{"compound": "tetragonal AgCuZnSiTe₄", "space_group": "I4̄", "method": "r²SCAN", "κ_lat along the highest-conductivity axis (T = 300 K, r²SCAN) [W/m-K]": 3.01}